formula  system  theory  remark  result
the reaction Ti(CH3)2Cp2* → Ti(CH3)Cp2* + CH3* on Si-terminated C54-TiSi2(111) precovered with 8.8 Cl per nm²  1.82 nm² cell  harmonic transition-state theory on optB88-vdW//rev-vdW-DF2  the same calculation in rev-vdW-DF2 missed its lab check on clean surfaces' barriers; the surface itself rearranges; the layer rearranges into a lower form than its reference; the barrier may be far too high, as the path may not begin at the reactant's lowest pose; counts from the reactant's rearranged layer; the top may be too high, as its layer is in a higher form than the reactant's; may include a further rebuilding of the surface; no saddle, and the path may rise further; may be too fast, as any rise to the separated fragments isn't counted  log10 of the forward rate constant in s⁻¹ (200 °C) 4.3; log10 of the forward rate constant in s⁻¹ (300 °C) 5.8; log10 of the forward rate constant in s⁻¹ (400 °C) 6.9
the reaction Hf(NH3)Cp2Cl2* → Hf(HCl)(NH2)Cp2Cl* on Hf/N-terminated HfN(100)  -  harmonic transition-state theory on RPBE//rev-vdW-DF2  the barrier may be far too high, as the path may not begin at the reactant's lowest pose; only an estimate, as no saddle converged  log10 of the forward rate constant in s⁻¹ (200 °C) -11.9; log10 of the forward rate constant in s⁻¹ (300 °C) -7.5; log10 of the forward rate constant in s⁻¹ (400 °C) -4.4
reaction Ni(tmeda)Cl2* → Ni(CH3N(CH2)CH2CH2N(CH3)CH3)Cl2* + H* on Ni/Si-terminated NiSi(111) precovered with 2.6 H per nm²  1.54 nm² cell, tmeda: tetramethylethylenediamine  harmonic transition-state theory on r2SCAN+rVV10//rev-vdW-DF2  the same calculation in rev-vdW-DF2 missed its lab check on clean surfaces' barriers; an adsorbed state may be short-lived; only an estimate, as no saddle converged; may be too fast, as any rise to the separated fragments isn't counted; may be bound too weakly, as this method favours another spin  log10 of the forward rate constant in s⁻¹ (200 °C) -12.9; log10 of the forward rate constant in s⁻¹ (300 °C) -8.3; log10 of the forward rate constant in s⁻¹ (400 °C) -5.0
SiFCH3* dissociation to SiCH3* + F* on the Ti5Si3(0001) surface exposing both Si and Ti  -  harmonic transition-state theory on RPBE//rev-vdW-DF2  the program warned about an electronic state; the barrier may be too low, as DFT didn't follow the whole path  log10 of the forward rate constant in s⁻¹ (200 °C) 11.6; log10 of the forward rate constant in s⁻¹ (300 °C) 11.8; log10 of the forward rate constant in s⁻¹ (400 °C) 12.0; log10 of the backward rate constant in s⁻¹ (300 °C, per site at unit coverages) 5.4
reaction Co(Me-amd)2* → Co(Me-amd)* + Me-amd* on Si-terminated CoSi2(111) precovered with 8.1 Cl per nm²  1.49 nm² cell, Me-amd: N,N'-dimethylacetamidinate  harmonic transition-state theory on RPBE//rev-vdW-DF2  the surface itself rearranges; includes a transfer of charge that depends on the cell, and is probably overstated; the layer rearranges into a higher form than its reference, and a lower one may exist; only an estimate, as no saddle converged; may be too fast, as any rise to the separated fragments isn't counted  log10 of the forward rate constant in s⁻¹ (200 °C) -39.2; log10 of the forward rate constant in s⁻¹ (300 °C) -30.6; log10 of the forward rate constant in s⁻¹ (400 °C) -24.5
CH2C(C)C(CH3)CO* + O* -> CHC(C)C(CH3)CO* + OH* on Ru (10-15)  -  harmonic transition-state theory on rev-vdW-DF2  this method missed its lab check on barriers; the barrier may be far too high, as the path may not begin at the reactant's lowest pose  log10 of the forward rate constant in s⁻¹ (200 °C, per site at unit coverages) -6.2; log10 of the forward rate constant in s⁻¹ (300 °C, per site at unit coverages) -2.9; log10 of the forward rate constant in s⁻¹ (400 °C, per site at unit coverages) -0.5; log10 of the backward rate constant in s⁻¹ (300 °C, per site at unit coverages) 1.0
the reaction Ir(C2H4)(acac)* → Ir(C2H4)* + acac* on Ir(100)  acac: acetylacetonate  harmonic transition-state theory on optB88-vdW//rev-vdW-DF2  the same calculation in rev-vdW-DF2 missed its lab check on barriers; the saddle is mainly another motion than the bond's breaking  log10 of the forward rate constant in s⁻¹ (200 °C) 10.2; log10 of the forward rate constant in s⁻¹ (300 °C) 10.7; log10 of the forward rate constant in s⁻¹ (400 °C) 11.0; log10 of the backward rate constant in s⁻¹ (300 °C, per site at unit coverages) 8.8
the reaction Al(CH3)2Cl* → Al(CH3)2* + Cl* on Al/Sc-terminated Al3Sc(111) precovered with 3.0 (Cp) per nm²  2.03 nm² cell  harmonic transition-state theory on RPBE//rev-vdW-DF2  the surface itself rearranges; the saddle has no imaginary mode on a rigid slab; may include a further rebuilding of the surface; may be too fast, as any rise to the separated fragments isn't counted; the reactant is unbound in this method, so this means little  log10 of the forward rate constant in s⁻¹ (200 °C) 7.8; log10 of the forward rate constant in s⁻¹ (300 °C) 8.6; log10 of the forward rate constant in s⁻¹ (400 °C) 9.1
reaction AlH(hfac)* → AlH* + hfac* on Al/Cu-terminated θ-CuAl2(101)  hfac: hexafluoroacetylacetonate  harmonic transition-state theory on optB88-vdW//rev-vdW-DF2  the same calculation in rev-vdW-DF2 missed its lab check on barriers; the saddle has no imaginary mode on a rigid slab  log10 of the forward rate constant in s⁻¹ (200 °C) -2.2; log10 of the forward rate constant in s⁻¹ (300 °C) 0.6; log10 of the forward rate constant in s⁻¹ (400 °C) 2.5
Al–F bond cleavage (Al(N(CH3)2)3F* → Al(N(CH3)2)3* + F*) on the Al/Ru termination of RuAl(110)  -  harmonic transition-state theory on rev-vdW-DF2  this method missed its lab check on barriers; a much lower path may exist  log10 of the forward rate constant in s⁻¹ (200 °C) 2.6; log10 of the forward rate constant in s⁻¹ (300 °C) 4.7; log10 of the forward rate constant in s⁻¹ (400 °C) 6.1; log10 of the backward rate constant in s⁻¹ (300 °C, per site at unit coverages) 6.9
the reaction Ni(Me-amd)2* → Ni(CH3NC(CH3)NCH2)(Me-amd)* + H* on Al/Ni-terminated NiAl(110) precovered with 11.0 H per nm²  1.64 nm² cell, Me-amd: N,N'-dimethylacetamidinate  harmonic transition-state theory on rev-vdW-DF2  this method missed its lab check on clean surfaces' barriers; may be too fast, as any rise to the separated fragments isn't counted  log10 of the forward rate constant in s⁻¹ (200 °C) -6.1; log10 of the forward rate constant in s⁻¹ (300 °C) -2.9; log10 of the forward rate constant in s⁻¹ (400 °C) -0.6; log10 of the reaction probability per collision from the gas (300 °C, if the layer doesn't block it) 0.0
bond-breaking step HCOOH* → HCOO* + hydrogen adatom on molybdenum (110) with a preadsorbed (CH3)3CN density of 1.7 nm⁻²  cell cross-section 1.75 nm^2  harmonic transition-state theory on optB88-vdW//rev-vdW-DF2  the same calculation in rev-vdW-DF2 missed its lab check on clean surfaces' barriers; further bonds break past the saddle  log10 of the forward rate constant in s⁻¹ (200 °C) 9.5; log10 of the forward rate constant in s⁻¹ (300 °C) 10.2; log10 of the forward rate constant in s⁻¹ (400 °C) 10.6; log10 of the backward rate constant in s⁻¹ (300 °C, per site at unit coverages) -1.6
AlClF_ads → AlF_ads + Cl_ads on aluminum-terminated Ni2Al3(10-11)  -  harmonic transition-state theory on optB88-vdW//rev-vdW-DF2  the same calculation in rev-vdW-DF2 missed its lab check on barriers  log10 of the forward rate constant in s⁻¹ (200 °C) 9.9; log10 of the forward rate constant in s⁻¹ (300 °C) 10.4; log10 of the forward rate constant in s⁻¹ (400 °C) 10.8; log10 of the backward rate constant in s⁻¹ (300 °C, per site at unit coverages) 6.8
dissociation of adsorbed CH3CO into adsorbed CH3C and O on Rh(100)  -  harmonic transition-state theory on rev-vdW-DF2  this method missed its lab check on barriers  log10 of the forward rate constant in s⁻¹ (200 °C) 3.1; log10 of the forward rate constant in s⁻¹ (300 °C) 4.9; log10 of the forward rate constant in s⁻¹ (400 °C) 6.1; log10 of the backward rate constant in s⁻¹ (300 °C, per site at unit coverages) 2.7
elementary step cyclo[CH(SiH3)CHCHCHCH]* → cyclo[CH(SiH2)CHCHCHCH]* + H* on tetragonal MoSi2(110) with mixed Mo/Si termination  -  harmonic transition-state theory on r2SCAN+rVV10//rev-vdW-DF2  the same calculation in rev-vdW-DF2 missed its lab check on barriers; an earlier saddle may be higher  log10 of the forward rate constant in s⁻¹ (200 °C) 11.1; log10 of the forward rate constant in s⁻¹ (300 °C) 11.7; log10 of the forward rate constant in s⁻¹ (400 °C) 12.0; log10 of the backward rate constant in s⁻¹ (300 °C, per site at unit coverages) 10.5; log10 of the reaction probability per collision from the gas (300 °C) 0.0
decomposition of H2* to 2 H* on Si-terminated Mo5Si3(110)  -  harmonic transition-state theory on RPBE//rev-vdW-DF2  the path may rise further; probably too high; only an estimate, as no saddle converged  log10 of the forward rate constant in s⁻¹ (200 °C) 9.8; log10 of the forward rate constant in s⁻¹ (300 °C) 10.2; log10 of the forward rate constant in s⁻¹ (400 °C) 10.5; log10 of the backward rate constant in s⁻¹ (300 °C, per site at unit coverages) 6.3; log10 of the reaction probability per collision from the gas (300 °C) -1.7
the reaction Hacac* → acac* + H* on Al/Cu-terminated η2-CuAl(001) (axes b < c < a)  Hacac: acetylacetone (enol), acac: acetylacetonate  harmonic transition-state theory on rev-vdW-DF2  this method missed its lab check on barriers; the surface itself rearranges  log10 of the forward rate constant in s⁻¹ (200 °C) 6.4; log10 of the forward rate constant in s⁻¹ (300 °C) 7.6; log10 of the forward rate constant in s⁻¹ (400 °C) 8.4; log10 of the backward rate constant in s⁻¹ (300 °C, per site at unit coverages) 2.9; log10 of the reaction probability per collision from the gas (300 °C) 0.0
reaction Cu(P(CH3)3)(Cp)* + H* → Cu(P(CH3)3)* + CpH* on Cu(111)  -  harmonic transition-state theory on RPBE//rev-vdW-DF2  only an estimate, as no saddle converged  log10 of the forward rate constant in s⁻¹ (200 °C, per site at unit coverages) 6.4; log10 of the forward rate constant in s⁻¹ (300 °C, per site at unit coverages) 7.6; log10 of the forward rate constant in s⁻¹ (400 °C, per site at unit coverages) 8.5; log10 of the backward rate constant in s⁻¹ (300 °C, per site at unit coverages) 8.1
ring-opening step cyclo[CCHCH(O)CHCH]* -> CHCCHCHCHO* on the Pt(111) surface  -  harmonic transition-state theory on RPBE//rev-vdW-DF2  -  log10 of the forward rate constant in s⁻¹ (200 °C) 6.0; log10 of the forward rate constant in s⁻¹ (300 °C) 7.4; log10 of the forward rate constant in s⁻¹ (400 °C) 8.4; log10 of the backward rate constant in s⁻¹ (300 °C) 1.2
reaction MoH2Cp2* → MoHCp2* + H* on Mo/N-terminated β-Mo2N(001)  -  harmonic transition-state theory on optB88-vdW//rev-vdW-DF2  the same calculation in rev-vdW-DF2 missed its lab check on barriers; an adsorbate's ring lies on the surface, and has nearly left its metal; it probably has a faster way to split  log10 of the forward rate constant in s⁻¹ (200 °C) 8.9; log10 of the forward rate constant in s⁻¹ (300 °C) 9.7; log10 of the forward rate constant in s⁻¹ (400 °C) 10.3; log10 of the backward rate constant in s⁻¹ (300 °C, per site at unit coverages) 10.9
reaction TaCl* → Ta* + Cl* on Si-terminated TaSi2(10-12) precovered with 5.2 Cl per nm²  cell cross-section 1.53 nm^2  harmonic transition-state theory on rev-vdW-DF2  this method missed its lab check on clean surfaces' barriers; the layer rearranges into a higher form than its reference, and a lower one may exist; the barrier may be too high, as the path starts above the reactants' lowest state; the saddle has no imaginary mode on a rigid slab; the surface itself rearranges; the barrier may be too low, as DFT didn't follow the whole path  log10 of the forward rate constant in s⁻¹ (200 °C) -24.5; log10 of the forward rate constant in s⁻¹ (300 °C) -18.1; log10 of the forward rate constant in s⁻¹ (400 °C) -13.6